Calculated properties

reaction Ru(dmbd)(CO)3(g) + 6 HCOOH(g) → Ru(s) + 15 CO(g) + 11 H2(g), dmbd: 2,3-dimethylbutadiene
functional: RPBE//rev-vdW-DF2
remark: this method missed its lab check, putting depositions too far uphill
reaction energy without zero-point or thermal corrections: 15.77 eV
reaction free energy at 200 °C with each gas at 1 bar: 0.30 eV
reaction free energy at 300 °C with each gas at 1 bar: -2.31 eV
reaction free energy at 400 °C with each gas at 1 bar: -4.93 eV

reaction Al(CH3CH(CH2)CH3)3(g) + Rh(CH2CHCH2)3(g) → RhAl(s) + 3 CH3C(CH2)CH3(g) + 3 CH2CCH2(g) + 3 H2(g)
functional: rev-vdW-DF2
remark: this method missed its lab check, putting depositions too far uphill
reaction energy without zero-point or thermal corrections: 3.62 eV
reaction free energy at 200 °C with each gas at 1 bar: -2.40 eV
reaction free energy at 300 °C with each gas at 1 bar: -3.45 eV
reaction free energy at 400 °C with each gas at 1 bar: -4.50 eV

reaction MoO2(acac)2(g) + 12/7 Al(CH3)3(g) → Mo(s) + 12/7 Al(acac)(CH3)2(g) + 2/7 Hacac(g) + 3/7 CHCCCH(g) + 2 H2O(g), Hacac: acetylacetone (enol), acac: acetylacetonate
functional: RPBE//rev-vdW-DF2
remark: this method missed its lab check, putting depositions too far uphill
reaction energy without zero-point or thermal corrections: -0.33 eV
reaction free energy at 200 °C with each gas at 1 bar: -1.34 eV
reaction free energy at 300 °C with each gas at 1 bar: -1.55 eV
reaction free energy at 400 °C with each gas at 1 bar: -1.76 eV

reaction CoCp(CO)2(g) + Si2H6(g) → CoSi2(s) + 5/2 C2H2(g) + 2 CO(g) + 3 H2(g)
functional: r²SCAN+rVV10//rev-vdW-DF2
remark: this method missed its lab check, putting depositions too far uphill
reaction energy without zero-point or thermal corrections: 5.44 eV
reaction free energy at 200 °C with each gas at 1 bar: 1.50 eV
reaction free energy at 300 °C with each gas at 1 bar: 0.77 eV
reaction free energy at 400 °C with each gas at 1 bar: 0.03 eV